Simulation summary

Compound & Space group & Case & Theory & Unpaired electron number in the q = +2 state & Unpaired electron number in the q = +1 state & Unpaired electron number in the q = 0 state \\
\hline
Al$_2$MgO$_4$ spinel & Fd-3m & silicon on the magnesium site ($\mathrm{Si_{Mg}}$) & r2SCAN & 0.0 & 1 & 0.0 \\